Simulation summary

Interstitial P in TiSi2 (Fddd) (most stable site, P taken from P2 gas) was studied in RPBE on rescaled r2SCAN geometries (remark: not checked against measurements; a lower, broken-up form of the interstitial isn't counted), where its solution energy E_sol excluding zero-point energy equals 1.62 eV and its impurity solution energy after r2SCAN zero-point correction equals 1.65 eV.

Hydrogen trapped by the carbon vacancy in W₂C (No. 162) (the lowest of the inequivalent C sites, H next to 6 W, including the vacancy's formation, H taken from H2 gas, removed C referred to the pure element) was studied in r2SCAN+rVV10 on rescaled r2SCAN geometries (remark: not checked against measurements), where its solution energy E_sol excluding zero-point energy equals 0.16 eV and its impurity solution energy after r2SCAN zero-point correction equals 0.17 eV.